First-principles data

formula	space group	system	theory	result
ZrPtSi₂	Pmn2₁, orthorhombic	(100)-oriented surface, 8.1 Å thick film	r²SCAN	density of states N(E) averaged over approximately EF ± 0.2 eV 0.345 states/eV per atom
body-centered cubic Nb	-	(111)-oriented surface, 6.6 Å thick film	PBEsol	density of states N(E) averaged over approximately EF ± 0.2 eV 0.990 states/eV per atom
TaSnSe₄	P2/m, monoclinic	2D form, number of layers: 2	PBE+D3(BJ)	density of states N(E) averaged over approximately EF ± 0.2 eV 0.394 states/eV per atom
MnFe₂Ni₃	P2/m, monoclinic	-	PBE	density of states N(E) averaged over approximately EF ± 0.2 eV 0.894 states/eV per atom; spin polarization near the Fermi level 8.90 %; highest spin moment of any atom 2.511 μ_B
gamma-MoC	P6̄m2, hexagonal	(112̄0)-oriented surface, 7.3 Å thick film	LDA	density of states N(E) averaged over approximately EF ± 0.2 eV 0.479 states/eV per atom
RhPbBi	Ima2	(010) surface, 13.4 Å film	revPBE	density of states N(E) averaged over approximately EF ± 0.2 eV 0.562 states/eV per atom
Co₃Si	P6₃/mmc, hexagonal	(0001)-oriented surface, 3.9 Å thick film	PBEsol	density of states N(E) averaged over approximately EF ± 0.2 eV 1.225 states/eV per atom; spin polarization near the Fermi level -76.69 %; highest spin moment of any atom 1.416 μ_B
TaRuN	P4/nmm, tetragonal	(100)-oriented surface, 4.5 Å thick film	r²SCAN	density of states N(E) averaged over approximately EF ± 0.2 eV 0.896 states/eV per atom